Within transition-state theory on r2SCAN+rVV10, the etch step SOCl2(g) → Cl (on 1 Ti) + SOCl (on 1 O and 1 Ti) (SOCl2 breaking its S-Cl bond) on clean (110) facet of rutile-structured TiO<sub>2</sub> (A = 1.15 nm² per surface cell) (remark: not checked against measurements; sensitive to the slab's thickness) is found to have a log10 of the reaction rate per free site (s⁻¹) from the gas at 1 Torr and 600 °C of 4.1, a log10(k/s⁻¹) from the adsorbed state at 25 °C of 8.1, a log10(k/s⁻¹) from the adsorbed state at 250 °C of 9.7 and a log10(k/s⁻¹) from the adsorbed state at 600 °C of 10.6.
Within transition-state theory on r2SCAN+rVV10, the etch step (*Ge)3GeCl + H2O(g) → (*Ge)2GeCl(OH) + *GeH (H2O breaking the Ge-Ge back bond) on Ge(111):Cl (1 Cl per top Ge) (1.25 nm² slab model) (remark: this method missed its lab check on barriers) is found to have a log10 of the reaction rate per free site in s⁻¹ from the gas phase at 1 Torr and 25 °C of -31.6, a log10 of the reaction rate per free site in s⁻¹ from the gas phase at 1 Torr and 250 °C of -17.2, a log10 of the reaction rate per free site in s⁻¹ from the gas phase at 1 Torr and 600 °C of -9.4 and a log10(k/s⁻¹) for barrier crossing from the adsorbed state at 25 °C of -25.8.
Within transition-state theory on r2SCAN+rVV10, the etch step (*Si)2SiBr2 + HBr(g) → (*Si)SiBr3 + *SiH (HBr breaking the Si-Si back bond; once the site has reacted with 1 HBr) on (2×1)-reconstructed Si(100) surface with each dimer atom capped by a single H (1.18 nm² slab model) (remark: this method missed its lab check on barriers) is found to have a log10 of the reaction rate per free site in s⁻¹ from the gas phase at 1 Torr and 25 °C of -16.8, a log10 of the reaction rate per free site in s⁻¹ from the gas phase at 1 Torr and 250 °C of -8.3, a log10 of the reaction rate per free site in s⁻¹ from the gas phase at 1 Torr and 600 °C of -3.7, a log10(k/s⁻¹) for barrier crossing from the adsorbed state at 25 °C of -9.9 and a log10(k/s⁻¹) for barrier crossing from the adsorbed state at 250 °C of -0.6.
The etch step (*Ge)(*Si)GeCl2 + HCl(g) → (*Si)GeCl3 + *GeH (HCl breaking the Ge-Ge back bond; once the site has reacted with 1 Cl2) on Cl-covered Si<sub>0.5</sub>Ge<sub>0.5</sub>(100) surface (2×1, 1 Cl on each dimer atom) (at the Ge that starts bonded to Cl at 2.18, Cl at 2.27, Si at 2.44 and Ge at 2.52 Å, whose 2.52 Å bond breaks, 1.22 nm² cell) was studied in transition-state theory on r2SCAN+rVV10 (remark: this method missed its lab check on barriers; includes the strain of a crowded layer; one random arrangement of the alloy), where its log10 of the reaction rate per free site in s⁻¹ from the gas phase at 1 Torr and 25 °C equals -19.1, its log10 of the reaction rate per free site in s⁻¹ from the gas phase at 1 Torr and 250 °C equals -9.4, its log10 of the reaction rate per free site in s⁻¹ from the gas phase at 1 Torr and 600 °C equals -4.1, its log10(k/s⁻¹) for barrier crossing from the adsorbed state at 25 °C equals -12.8 and its log10(k/s⁻¹) for barrier crossing from the adsorbed state at 250 °C equals -2.2.
The ligand transfer F* + TiCl4 → Cl* + TiFCl3, which hands Cl to a top Al atom (originally bonded to 2 O and 2 F) on a-Al<sub>2</sub>O<sub>3</sub> with 7.2 F/nm² (A = 1.11 nm² per surface cell) was studied in transition-state theory on rev-vdW-DF2//r2SCAN+rVV10 (remark: r2SCAN+rVV10 missed its lab check on barriers; a higher saddle may lie on the way; a lower path may exist; much of the barrier may be the way back from a partly reacted state; one patch of a glass that a learned potential made; the products lie above the transition state; the surface is metastable, as it has a lower form), where its log10 of the reaction rate per free site (s⁻¹) from the gas at 1 Torr and 150 °C equals -0.1, its log10 of the reaction rate per free site (s⁻¹) from the gas at 1 Torr and 250 °C equals 0.0, its log10 of the reaction rate per free site (s⁻¹) from the gas at 1 Torr and 350 °C equals 0.0, its log10(k/s⁻¹) from the adsorbed state at 150 °C equals 5.7, its log10(k/s⁻¹) from the adsorbed state at 250 °C equals 7.2 and its log10(k/s⁻¹) from the adsorbed state at 350 °C equals 8.2.
The reaction O-VOCl2* + H2O → O-VOCl(OH)* + HCl (co-reactant's ligand exchange; following O-H* + VOCl3 → O-VOCl2* + HCl; the grafted V is bonded to one O of the surface) on alpha-cristobalite SiO<sub>2</sub> (101) surface, single silanol coverage 4.9 /nm² (lateral cell area of 1.63 nm²) was studied in transition-state theory on HSE06-D3(BJ)//r2SCAN+rVV10 (remark: r2SCAN+rVV10 missed its lab check on barriers; the products lie above the transition state), where its log10 of the reaction rate per free site in s⁻¹ from the gas at 1 Torr and 100 °C equals 1.2, its log10 of the reaction rate per free site in s⁻¹ from the gas at 1 Torr and 200 °C equals 1.1, its log10 of the reaction rate per free site in s⁻¹ from the gas at 1 Torr and 300 °C equals 1.0, its log10 of the reaction rate per free site in s⁻¹ from the gas at 1 Torr and 400 °C equals 1.0, its log10(k/s⁻¹) from the adsorbed state at 100 °C equals 3.9 and its log10(k/s⁻¹) from the adsorbed state at 200 °C equals 5.4.
The reaction H(g) + H* → H2(g) (abstraction by a radical) at a surface C atom at a step's edge on hydrogen-covered (0001) face of 4H-SiC with bilayer-high surface steps (lateral cell area of 2.62 nm²) was studied in transition-state theory on ωB97M-V//r2SCAN+rVV10 (remark: r2SCAN+rVV10 missed its lab check on barriers), where its log10 of the reaction rate per free site in s⁻¹ from the gas at 1 Torr and 1100 °C equals 4.1, its log10 of the reaction rate per free site in s⁻¹ from the gas at 1 Torr and 1350 °C equals 4.3 and its log10 of the reaction rate per free site in s⁻¹ from the gas at 1 Torr and 1600 °C equals 4.5.
Within transition-state theory on RPBE//r2SCAN+rVV10, the reaction O-H* + GaMe3 → O-GaMe2* + CH4 (first ligand exchange) on hydroxylated monoclinic ZrO2(-111), with 4.5 bridging OH per nm² (1.33 nm² cell) (remark: r2SCAN+rVV10 missed its lab check on barriers) is found to have a log10 of the reaction rate per free site in s⁻¹ from the gas at 1 Torr and 100 °C of -17.3, a log10 of the reaction rate per free site in s⁻¹ from the gas at 1 Torr and 200 °C of -13.9, a log10 of the reaction rate per free site in s⁻¹ from the gas at 1 Torr and 300 °C of -11.7 and a log10 of the reaction rate per free site in s⁻¹ from the gas at 1 Torr and 400 °C of -10.1.